We ran rev-vdW-DF2 on the reaction Ru(cymene)(chd)* → Ru(cyclo[CH2CHCHCHCHCH])(cymene)* + H* on Ru(10-15) precovered with 0.6 cymene per nm² (1.69 nm² cell, chd: 1,3-cyclohexadiene, cymene: p-cymene) (remark: this method missed its lab check on clean surfaces' barriers; the barrier may be far too high, as the path may not begin at the reactant's lowest pose; the layer rearranges into a higher form than its reference, and a lower one may exist; the search may have missed a lower arrangement of the layer) and found that its ETS relative to the gas-phase reactant is -4.60 eV and its ETS(covered) − ETS(clean), both relative to the gas phase is 0.98 eV.